Compound, Space group, System, Functional, Remark, Result
β-CsBiS2, P21/c, -, PBEsol, -, volume 32.9 Å³/atom
Ca2Pd6Ge3, #157, "point defect Pd_Ge×, 33-atom simulation cell", PBEsol, -, density of states within about 0.4 eV of the Fermi level 0.470 states/eV per atom
Ru2CoNi3, P3m1, -, PET-OMat-S (machine-learned potential), -, elastic constant C44 78.96 GPa; Poisson's ratio (Hill average) 0.307; longitudinal speed of sound in a polycrystal 5.893 km/s; transverse speed of sound in a polycrystal 3.110 km/s; elastic Debye temperature 451.5 K
W2IrRh, #139, "(100) surface plane, d_slab = 9.7 Å", HSE06, doubtful: it includes the strain energy of another functional's geometry, surface energy 3.69 J/m2
CsK3Li2Sb2, #6, -, PBEsol+D3, doubtful, hole mass (harmonic mean over directions) 1.885 m_e
In3Ga2Te5, #12, "point defect In_Te× (site 1 of 3), 30-atom cell, μi = μi(pure element)", PET-OMat-S (machine-learned potential), -, defect formation energy 0.62 eV
MgCuP, #186, "(11-20) surface plane, d_slab = 7.9 Å", r2SCAN, -, surface energy 0.92 J/m2
Ta5VN10, #38, -, PBEsol, doubtful: the gap is so narrow that the bands may be inverted, hole mass (harmonic mean over directions) 0.493 m_e
V2Se3, Cm, -, r2SCAN50, -, computed widest gap near the Fermi level 3.791 eV; computed gap between filled and empty levels 3.791 eV
CaY2In9, #123, -, r2SCAN, -, density of states within about 0.4 eV of the Fermi level 0.432 states/eV per atom
MoVS4, #12, -, optB88-vdW, doubtful: it includes the strain energy of another functional's geometry, energy of formation -1.11 eV/atom
Hf2TaMoSi2, #31, "point defect V_Hf× (9-fold site), 24-atom cell, μi = μi(pure element)", PBEsol, -, defect formation energy 5.08 eV
RhAl3, #194, "(0001) surface plane, d_slab = 11.6 Å", HSE06, doubtful: it includes the strain energy of another functional's geometry, surface energy 1.62 J/m2
Nb2Cu, #140, "(101) surface plane, d_slab = 7.6 Å", HSE06, -, work function 4.01 eV
La5Pd2Au, #140, "point defect Au_La× (14-fold site), 32-atom cell, μi = μi(pure element)", MS-B86bl, doubtful: it includes the strain energy of another functional's geometry, defect formation energy -0.92 eV
Mn2FeB2, #127, "(101) surface plane, d_slab = 7.7 Å", HISS, -, density of states within about 0.2 eV of the Fermi level 0.146 states/eV per atom; spin polarisation near the Fermi level 60.28 %; largest spin moment on one atom 3.830 μB